First-principles data

the (110) B2 AuSc surface (4.7 Å slab) was studied in GGA-PBEsol, where its surface energy σ equals 1.3 J m-2.

the (100) tetragonal V$_{2}$BiYO$_{8}$ surface (I$\bar{4}$m2, #119) (3.6 Å slab) was studied in PET-OMat-S (machine-learned potential), where its surface energy σ equals 0.5 J m-2.

Within GGA-PBEsol, the (001) monoclinic InPd$_{2}$Sb surface (P2$_{1}$/c, #14) (9.2 Å slab) is found to have a surface energy σ of 1.3 J m-2.

Within GGA-PBEsol, the (001) monoclinic bismuth dioxide surface (C2/c, #15) (11.9 Å slab) is found to have a surface energy σ of 1.1 J m-2.

the (110) quaternary Heusler CoFeCrGe surface (4.0 Å slab) was studied in GGA-PBEsol (remark: doubtful), where its surface energy σ equals 2.1 J m-2.

the (010) monoclinic In$_{3}$ScS$_{6}$ surface (P2$_{1}$/m, #11) (3.8 Å slab) was studied in HISS (remark: doubtful: it includes the strain energy of another functional's geometry), where its surface energy σ equals 0.2 J m-2.

Within r²SCAN, the (101) surface of Mg4AlSn (P4/mmm) (11.6 Å film) is found to have a surface energy σ of 0.6 J m-2.

the (100) orthorhombic AlCu$_{2}$TeSe$_{2}$ surface (Cmc2$_{1}$, #36) (11.8 Å slab) was studied in PET-MAD-S 1.6 (machine-learned potential), where its surface energy σ equals 0.3 J m-2.

Within HSE, the (10-10) surface of Ti3MoRh2 (P-3m1) (11.3 Å film) (remark: doubtful: it includes the strain energy of another functional's geometry) is found to have a surface energy σ of 2.7 J m-2.

Within BEEF-vdW, the (010) surface of Mg2Pt3Pd8 (P-1) (17.7 Å film) (remark: doubtful: it includes the strain energy of another functional's geometry) is found to have a surface energy σ of 1.5 J m-2.

Within r²SCAN, the (110) monoclinic Sc$_{8}$C$_{2}$N$_{3}$ surface (C2/m, #12) (16.6 Å slab) is found to have a surface energy σ of 1.7 J m-2.

Within HSE, the (110) surface of TiVO4 (C2221) (9.2 Å film) (remark: doubtful: it includes the strain energy of another functional's geometry) is found to have a surface energy σ of 0.8 J m-2.